{"formula": "orthorhombic Cu2Ho2O5", "sg": "Pna2_1, #33", "xc": "r2SCAN shifted to the HSE06 gap", "zero-frequency electronic refractive index": 1.97, "high-frequency dielectric constant": 3.89, "n at 589 nm": 2.02, "optical birefringence (λ → ∞)": 0.088, "optical anisotropy Δn (589 nm)": 0.106, "Abbe coefficient": 26}
{"formula": "orthorhombic OsCs2O5", "sg": "Fmm2, #42", "xc": "r2SCAN+rVV10 shifted to the HSE06 gap", "zero-frequency electronic refractive index": 1.91, "high-frequency dielectric constant": 3.64, "n at 589 nm": 2.00, "optical birefringence (λ → ∞)": 0.243, "optical anisotropy Δn (589 nm)": 0.314, "Abbe coefficient": 11}
{"formula": "monoclinic Lu5KS8", "sg": "C2/m, #12", "xc": "r2SCAN+rVV10 shifted to the HSE06 gap", "zero-frequency electronic refractive index": 2.31, "high-frequency dielectric constant": 5.32, "n at 589 nm": 2.42, "optical birefringence (λ → ∞)": 0.089, "optical anisotropy Δn (589 nm)": 0.111, "Abbe coefficient": 15}
{"formula": "Zn2Te3O8", "sg": "C2/c", "xc": "r2SCAN shifted to the HSE06 gap", "zero-frequency electronic refractive index": 2.01, "high-frequency dielectric constant": 4.05, "n at 589 nm": 2.07, "optical birefringence (λ → ∞)": 0.138, "optical anisotropy Δn (589 nm)": 0.155, "Abbe coefficient": 27}
{"formula": "tetragonal AlHg2AgTe4", "sg": "I-42m, #121", "xc": "r2SCAN+rVV10 shifted to the HSE06 gap", "zero-frequency electronic refractive index": 3.10, "high-frequency dielectric constant": 9.60, "n at 589 nm": 3.70, "optical birefringence (λ → ∞)": 0.014, "optical anisotropy Δn (589 nm)": 0.028, "direct absorption onset at α = 1 μm⁻¹ [eV]": 1.02}
{"formula": "PbNiUO6", "sg": "P312", "xc": "r2SCAN+U shifted to the HSE06 gap", "zero-frequency electronic refractive index": 2.36, "high-frequency dielectric constant": 5.58, "n at 589 nm": 2.53, "optical birefringence (λ → ∞)": 0.078, "optical anisotropy Δn (589 nm)": 0.076, "direct absorption onset at α = 1 μm⁻¹ [eV]": 2.50}
{"formula": "rhombohedral Na3PO3Se", "sg": "R3c, #161", "xc": "r2SCAN shifted to the HSE06 gap", "zero-frequency electronic refractive index": 1.73, "high-frequency dielectric constant": 3.00, "n at 589 nm": 1.76, "optical birefringence (λ → ∞)": 0.127, "optical anisotropy Δn (589 nm)": 0.141, "Abbe coefficient": 33}
{"formula": "tetragonal ordered Hg0.5Zn0.5S", "sg": "P-4m2, #115", "xc": "r2SCAN shifted to the HSE06 gap", "zero-frequency electronic refractive index": 2.55, "high-frequency dielectric constant": 6.51, "n at 589 nm": 2.78, "optical birefringence (λ → ∞)": 0.040, "optical anisotropy Δn (589 nm)": 0.182, "direct absorption onset at α = 1 μm⁻¹ [eV]": 1.57}
{"formula": "orthorhombic CoAs2", "sg": "Pbca, #61", "xc": "r2SCAN shifted to the HSE06 gap", "zero-frequency electronic refractive index": 4.81, "high-frequency dielectric constant": 23.1, "n at 589 nm": 5.40, "optical birefringence (λ → ∞)": 0.130, "optical anisotropy Δn (589 nm)": 0.516, "direct absorption onset at α = 1 μm⁻¹ [eV]": 1.25}
{"formula": "triclinic V2NiTe2O10", "sg": "P-1, #2", "xc": "r2SCAN+U shifted to the HSE06 gap", "zero-frequency electronic refractive index": 2.38, "high-frequency dielectric constant": 5.66, "n at 589 nm": 2.52, "optical birefringence (λ → ∞)": 0.236, "optical anisotropy Δn (589 nm)": 0.305, "Abbe coefficient": 12}
{"formula": "monoclinic Pb2NaICl4", "sg": "C2/m, #12", "xc": "r2SCAN shifted to the HSE06 gap+SOC", "zero-frequency electronic refractive index": 2.27, "high-frequency dielectric constant": 5.16, "n at 589 nm": 2.45, "optical birefringence (λ → ∞)": 0.303, "optical anisotropy Δn (589 nm)": 0.432, "Abbe coefficient": 7.7}
{"formula": "rhombohedral Bi2SrS4", "sg": "R-3m, #166", "xc": "r2SCAN shifted to the HSE06 gap+SOC", "zero-frequency electronic refractive index": 3.12, "high-frequency dielectric constant": 9.73, "n at 589 nm": 3.81, "optical birefringence (λ → ∞)": 0.321, "optical anisotropy Δn (589 nm)": 0.702, "direct absorption onset at α = 1 μm⁻¹ [eV]": 1.22}
{"formula": "cubic Gd2O3", "sg": "Ia-3, #206", "experimental value": "refractive index 1.96 (cubic, single crystal, at 589 nm, 298 K), electronic permittivity 4.41 (square of refractive index)", "xc": "r2SCAN shifted to the HSE06 gap", "zero-frequency electronic refractive index": 1.95, "high-frequency dielectric constant": 3.82, "n at 589 nm": 1.99, "Abbe coefficient": 41, "direct absorption onset at α = 1 μm⁻¹ [eV]": 5.36, "calculated E_onset − E_g [eV]": 0.21}
{"formula": "Li2CeSmSe4", "sg": "P2/m", "xc": "r2SCAN shifted to the HSE06 gap", "zero-frequency electronic refractive index": 2.31, "high-frequency dielectric constant": 5.32, "n at 589 nm": 2.41, "optical birefringence (λ → ∞)": 0.094, "optical anisotropy Δn (589 nm)": 0.117, "direct absorption onset at α = 1 μm⁻¹ [eV]": 2.64}
{"formula": "monoclinic CaCsPS4", "sg": "P2_1/m, #11", "xc": "r2SCAN+rVV10 shifted to the HSE06 gap", "zero-frequency electronic refractive index": 2.06, "high-frequency dielectric constant": 4.23, "n at 589 nm": 2.12, "optical birefringence (λ → ∞)": 0.043, "optical anisotropy Δn (589 nm)": 0.053, "Abbe coefficient": 23}
{"formula": "tetragonal ordered Cd0.5Zn0.5S2C2N2", "sg": "I-4, #82", "xc": "r2SCAN shifted to the HSE06 gap", "zero-frequency electronic refractive index": 1.89, "high-frequency dielectric constant": 3.56, "n at 589 nm": 1.94, "optical birefringence (λ → ∞)": 0.132, "optical anisotropy Δn (589 nm)": 0.151, "Abbe coefficient": 23}
{"formula": "hexagonal Na3GdMn3O15As3", "sg": "P6_3/m, #176", "xc": "r2SCAN+U shifted to the HSE06 gap", "zero-frequency electronic refractive index": 1.84, "high-frequency dielectric constant": 3.38, "n at 589 nm": 1.89, "optical birefringence (λ → ∞)": 0.094, "optical anisotropy Δn (589 nm)": 0.113, "Abbe coefficient": 21}
{"formula": "triclinic C2H18CdN2O12S2", "sg": "P-1, #2", "xc": "r2SCAN+rVV10 shifted to the HSE06 gap", "zero-frequency electronic refractive index": 1.54, "high-frequency dielectric constant": 2.38, "n at 589 nm": 1.55, "optical birefringence (λ → ∞)": 0.017, "optical anisotropy Δn (589 nm)": 0.017, "Abbe coefficient": 81}
{"formula": "monoclinic ordered Ba0.2Ca0.8Te", "sg": "C2/m, #12", "xc": "r2SCAN shifted to the HSE06 gap+SOC", "zero-frequency electronic refractive index": 2.42, "high-frequency dielectric constant": 5.86, "n at 589 nm": 2.62, "optical birefringence (λ → ∞)": 0.006, "optical anisotropy Δn (589 nm)": 0.010, "direct absorption onset at α = 1 μm⁻¹ [eV]": 2.85}
{"formula": "monoclinic CoCaPoO5", "sg": "C2/c, #15", "xc": "r2SCAN+U shifted to the HSE06 gap", "zero-frequency electronic refractive index": 2.37, "high-frequency dielectric constant": 5.63, "n at 589 nm": 2.59, "optical birefringence (λ → ∞)": 0.242, "optical anisotropy Δn (589 nm)": 0.713, "direct absorption onset at α = 1 μm⁻¹ [eV]": 1.34}
{"formula": "Rb4AuCl3", "sg": "Cmmm", "xc": "r2SCAN+rVV10 shifted to the HSE06 gap", "zero-frequency electronic refractive index": 1.71, "high-frequency dielectric constant": 2.94, "n at 589 nm": 1.77, "optical birefringence (λ → ∞)": 0.015, "optical anisotropy Δn (589 nm)": 0.027, "Abbe coefficient": 17}
{"formula": "trigonal RuPbTeO6", "sg": "P312, #149", "xc": "r2SCAN shifted to the HSE06 gap", "zero-frequency electronic refractive index": 2.34, "high-frequency dielectric constant": 5.49, "n at 589 nm": 2.68, "optical birefringence (λ → ∞)": 0.222, "optical anisotropy Δn (589 nm)": 0.561, "direct absorption onset at α = 1 μm⁻¹ [eV]": 2.00}
{"formula": "monoclinic C12H13NO3S", "sg": "P2_1, #4", "xc": "r2SCAN+rVV10 shifted to the HSE06 gap", "zero-frequency electronic refractive index": 1.71, "high-frequency dielectric constant": 2.92, "n at 589 nm": 1.74, "optical birefringence (λ → ∞)": 0.073, "optical anisotropy Δn (589 nm)": 0.083, "Abbe coefficient": 29}
{"formula": "trigonal Re2BaO8", "sg": "P-3m1, #164", "xc": "r2SCAN+rVV10 shifted to the HSE06 gap", "zero-frequency electronic refractive index": 1.88, "high-frequency dielectric constant": 3.54, "n at 589 nm": 1.92, "optical birefringence (λ → ∞)": 0.002, "optical anisotropy Δn (589 nm)": 0.001, "Abbe coefficient": 31}